Computed values

Y7ScO4 (space group C2); DFT-PBEsol; atomic volume 19 Å³ per atom
BaLaPd6Au4 (space group Immm); DFT-PBEsol; compression modulus 130 GPa